{"formula": "MgZnO2", "sg": "R3m", "case": "-1.6% biaxial strain in the (0001) plane", "xc": "PBEsol", "static relative permittivity": 7}
{"formula": "hexagonal SnSiO4", "sg": "P-6m2", "case": "at the lattice parameters of GeSiO4", "xc": "optB88-vdW", "calculated Eg (direct) [eV]": 4.061}